DFT results

compound  symmetry  case  functional  remark  result
indium gallium zinc oxide (InGaZnO4)  P2/m, #10  Li substituting for Zn complexed with Li substituting for Zn, with its cations ordered, net spin 1 μB at charge -1 and 0 μB at charge -2  hybrid DFT (HSE06)  the pair isn't bound at some charges; such energies were too low in their lab check  vertical PL energy, conduction band electron captured by the defect at q = -1 0.16 eV; E_opt (vertical), hole photoionization to the valence band from charge -1 2.86 eV
amorphous In-Zn-O with In:Zn = 1:5  -  Zn atom (bonded to 4 O; 3.76 Å from the defect) at an O vacancy (charge +2; the missing O was bonded to 4 Zn; nearest metals Zn at 2.0 Å, Zn at 2.1 Å, Zn at 2.3 Å, Zn at 2.5 Å and Zn at 3.3 Å)  DFT (r2SCAN)  such values missed their lab check; a learned potential made the glass; includes a lasting rearrangement of the glass  C_Q(⁶⁷Zn) 17.2 MHz; quadrupole asymmetry parameter η 0.16
mono-H-terminated Si(100)-(2×1) (one H bonded to each dimer atom)  -  etch step I(g) → I (on its neighbour Si), with the surface's Si-Si (the named bond) parted, and Si-H formed (the first reaction of I• near the Si-Si dimer bond of (*Si)2(*SiH)SiI), 1.18 nm² cell  r2SCAN+rVV10  not checked against measurements; without the halogen atom's spin-orbit coupling  reaction energy ΔE_r from the isolated reactants to the product -0.90 eV
clean (111) surface of copper  -  O atom (in OH; bonded to H, and to 3 Cu of the surface) of the adsorbed product of the step H2O → OH* + H* (H2O dissociates at a bond to H), coverage 1.14 per nm²  PBEsol ΔSCF on r2SCAN+rVV10 geometries  not checked against measurements; the product may have lower forms  E_B(O 1s) + Φ(adsorbate-free surface) − E_B(O 1s of O bonded to 2 H in gas-phase H2O) -3.66 eV
beta-Ga2O3  C2/m  Ca on Ga's site next to Cl on O's site, charge +1, spin 1/2, on the O site with 3 Ga at a mean 1.91 Å and the Ga site with 6 O at a mean 2.00 Å, about C1 symmetry, nucleus: O with 3 Ga at 1.83 to 1.95 Å, 2.97 Å from the atom with the most spin  DD-PBE0 on HSE06 geometries  -  isotropic hyperfine parameter a for ¹⁷O -4.93 MHz; electron–nuclear dipolar coupling constant T for ¹⁷O (A∥ = A_iso + 2T) -4.46 MHz; ¹⁷O quadrupolar coupling constant C_Q 4.71 MHz; net unpaired spin inside the atomic Voronoi polyhedron 0.023 electrons
LaF3 (0001)  -  top La atom (originally bonded to 9 F) carrying 1 NH2 (the surface has 1 F fewer), 1.33 nm² cell  r2SCAN+rVV10  -  net Bader charge on the La atom 2.35 e; total Bader charge of the ligands -0.65 e; displacement of the La atom toward the vacuum 0.01 Å; shortest La–surface bond length 2.40 Å; number of remaining La–surface bonds 8
alpha-quartz GeO2  -  Au substituting for Ge  r2SCAN with HSE06 band edges  a charge may not be stable; a further charge may be stable; the carriers may be the host's own  maximum stable charge state 4 e
C on O's site with added H near the interface of amorphous SiO2 on amorphous InGaZnO4 (model 2)  -  3.7 Å into the amorphous InGaZnO4 from interface 1  hybrid DFT (HSE06)  one site in one model  M_tot (spin) for charge state +1 0.00 μB
polar orthorhombic (Pca21) Hf0.5Zr0.5O2 with Sr on 3.12% of the cation sites and compensating vacancies on 1.56% of the O sites  -  clamped to the polar phase's (001) plane at -1% biaxial strain, in its own lowest orientation, one quasi-random Zr16Hf15SrO63 cell  r2SCAN+rVV10  -  cell volume normalised by the number of cation sites 33.31 Å³; average biaxial film stress σ_f (compressive negative) -4.6 GPa
near-interface Ga dangling bond (three N neighbours) with an extra S, Si3N4 on polar-face GaN  -  0.6 Å into the GaN from interface 1, the Ga face, (0001), of GaN against Si3N4  hybrid DFT (HSE06)  one site in one model; the glass itself may hold the carrier; a lower structure may be missing; the passivant also bonds to other atoms; its rebonding leaves an atom further out short of a bond; this method missed its lab check  thermodynamic charge-state transition energy (+3/+2) from the valence band top of GaN 0.33 eV; thermodynamic charge-state transition energy (+2/+1) from the valence band top of GaN 0.71 eV
the reaction AlH3(N(CH3)3)* → AlH2(N(CH3)3)* + H* on Al/Ni-terminated NiAl(110) precovered with 3.0 (EtCp) per nm²  -  1.64 nm² cell  harmonic transition-state theory on rev-vdW-DF2  this method missed its lab check on clean surfaces' barriers; may be too fast, as any rise to the separated fragments isn't counted  log10 of the forward rate coefficient in s⁻¹ at 200 °C 12.0; log10 of the forward rate coefficient in s⁻¹ at 300 °C 12.2; log10 of the forward rate coefficient in s⁻¹ at 400 °C 12.3
HfO2(001) (monoclinic, clean surface)  -  surface O atom (bonded to 2 Hf; 0.1 Å below the adsorbate-free surface's top heavy atom) beside intact adsorbed SiMe3(NHSiMe3), coverage 0.95 per nm²  r2SCAN ΔSCF on r2SCAN+rVV10 geometries  its lab check passed, but had no case like this; the surface is metastable, as it has a lower form; at best metastable, as a reacted form is lower; a bond of the surface opens  binding energy E_b of the oxygen 1s level with respect to the vacuum level of the surface without adsorbates (calibrated to one measured line) 534.92 eV; oxygen 1s core-electron binding energy shift (ΔCEBE) from the same level in the substrate -1.13 eV; ΔBE_initial(O 1s) vs. substrate peak -1.13 eV; ΔBE_final(O 1s) vs. substrate peak 0.00 eV
molybdenum nitride (Mo2N)  I41/amd, #141  interstitial Fe (Fe_i) diffusion  DFT (r2SCAN)  -  q_Bader(Fe) at the transition state 0.04 e; Fe magnetic moment at the saddle point 1.01 μB; transition-state relaxation volume 14.5 Å³; shortest Fe–N separation in the transition-state geometry 2.02 Å; shortest Fe–Mo separation in the transition-state geometry 2.12 Å
the reaction IrH(PF3)4* → IrH(PF3)3* + PF3* on Ir(111) precovered with 5.0 O per nm²  -  1.61 nm² cell  harmonic transition-state theory on rev-vdW-DF2  this method missed its lab check on clean surfaces' barriers; any barrier to entering the layer is left out; the saddle is mainly another motion than the bond's breaking; may be too fast, as any rise to the separated fragments isn't counted  log10 of the probability of reaction per impinging gas molecule at 300 °C, provided the layer does not block it -8.7
cassiterite (SnO2)  -  Mn substituting for Sn, charge +1, spin 2, about C2v symmetry, nucleus: Sn with 6 O at 2.05 to 2.11 Å, 3.59 Å from the atom with the most spin, mean of 2 alike  hybrid DFT (HSE06)  -  net unpaired spin inside the atomic Voronoi polyhedron 0.002 electrons; s-orbital spin population in the atom's PAW sphere 0.001 electrons; p-orbital spin population in the atom's PAW sphere 0.001 electrons
reaction of BCl3 with CH3CH2OH to form BCl2OCH2CH3 and HCl in the gas phase  -  -  ωB97M-V//ωB97X-D3(BJ)  this method missed its lab check on activation energies  298 K activation enthalpy for the singlet channel measured from the separated-reactant asymptote 15.7 kJ/mol
Si-O bond breaking by the H3PO4/H3O⁺ pair in the water-solvated Si(CH3)(OH)2-OSiH3 cluster model of a low-dielectric-constant organosilicate  -  3 further explicit waters, etchant at 1 mol/L, its parts already together, associative path  r2SCAN-D4/SMD//B3LYP-D4  this method missed its lab check  Gibbs free energy of the reactant complex relative to the separated reactants at 25 °C 17.0 kJ/mol; ΔG at 25 °C from the separated reactants to the first transition state (Si–O bond formation with hydrogen transfer) 75.8 kJ/mol; G_rel of the intermediate (adduct, 25 °C, separated reactants as reference) 70.9 kJ/mol; Gibbs free energy of TS2 (Si–O bond cleavage with H transfer) relative to the separated reactants at 25 °C 76.6 kJ/mol; free energy of the product complex with respect to the isolated reactants at 25 °C 33.3 kJ/mol
zinc-blende BP  F-43m, #216  N at an interstitial site, charge -1, no free-carrier scattering  PBEsol (partly with r2SCAN force constants) + T-matrix and Boltzmann transport  the same calculation in r2SCAN missed its lab check on dopants that give free carriers; may not be converged in the phonon mesh; from a small supercell, whose images affect the defect strongly; rough, as an atom is too loosely held to be harmonic  defect density required to reduce the lattice thermal conductivity by 10% at room temperature 7e+18 cm^-3; defect density required to reduce the lattice thermal conductivity by 50% at room temperature 1.2e+20 cm^-3
rhombohedral perovskite LaAlO3  -  missing Al atom, net spin 1 μB at charge -2 and 0 μB at charge -3  hybrid DFT (HSE06)  one charge is never the lowest (negative U); the carrier changes its orbital on the way; such barriers missed their lab check, and real ones can be far lower  ΔE_b for electron capture, q = -2 (classical, from potential energy curves along the configuration coordinate) 1.25 eV; Marcus activation energy for hole capture by the defect in charge state -3 0.02 eV
BAs (F-43m) with C on 1.56% of the As sites (5.7×10²⁰ cm⁻³)  -  periodic array of neutral dopants, at the undoped r2SCAN lattice, no spin-orbit coupling  TASK on r2SCAN geometries  not checked against measurements  free-hole density normalized to the dopant density (p/N_dop) 1
4H-SiC  P63mc, #186  S substituting for C complexed with a missing C atom, on the hexagonal site of C and the quasi-cubic site of C, net spin 1 μB at charge +3 and 0 μB at charge +2  DD-r2SCAN  the pair isn't bound at some charges; such values missed their lab check  vertical PL energy, conduction band electron captured by the defect at q = +3 2.13 eV; Franck-Condon photoionization energy for electron release from charge +2 3.32 eV; E_em^vert (h⁺ capture, initial q = +2) 0.18 eV; E_opt (vertical), hole photoionization to the valence band from charge +3 1.37 eV
the reaction HI* → H* + I* on Rh(111) precovered with 11.9 F per nm²  -  1.01 nm² cell  harmonic transition-state theory on optB88-vdW//rev-vdW-DF2  the same calculation in rev-vdW-DF2 missed its lab check on clean surfaces' barriers; no saddle, as the path falls straight to the products  log10 of the backward rate constant in site⁻¹ s⁻¹ at 300 °C and unit coverages 8.2
amorphous Ga-Zn-O with Ga:Zn = 1:5  -  Zn atom (bonded to 4 O; 3.69 Å from the defect) at an O vacancy (charge +2; the missing O was bonded to 4 Zn; nearest metals Zn at 2.1 Å, Zn at 2.6 Å, Zn at 2.7 Å, Zn at 2.8 Å and Zn at 3.4 Å)  LAK on r2SCAN geometries  such values missed their lab check; a learned potential made the glass  C_Q(⁶⁷Zn) -19.2 MHz
H-covered AlN(000-1)  -  neutral Y atom on Al's site, H on three top atoms in four, 1.00 nm² cell  rev-vdW-DF2//r2SCAN+rVV10  r2SCAN+rVV10 missed its lab check  segregation energy from the sixth atomic layer to the second atomic layer (negative if favourable) -0.23 eV